We ran rVV10 on CaMgRb$_2$I$_6$ (calcium magnesium rubidium iodide) in Pm, No. 6 and found that its enthalpy of formation is -1.71 eV per atom.